DFT results

Formula & System & Method & Remark & Energy of the heaped or upright form less the flat-lying form [eV] \\
\hline
a 6-atom Rh cluster on Ru(0001) & unreacted with the surface & r²SCAN+rVV10 & this method missed its lab check; the program warned about an electronic state & 1.71 \\